Simulation summary

Ga2InSb3 (I-4m2) | DFT (PBEsol) | formation energy -0.09 eV per atom